DFT results

Crystal & Symmetry & Case & Functional & Electronic density of states near the Fermi level (within about 0.2 eV) [states/eV per atom] \\
\hline
Sr2Pd(101) surface & I4/mcm & film 5.1 angstroms in thickness & r²SCAN & 0.538 \\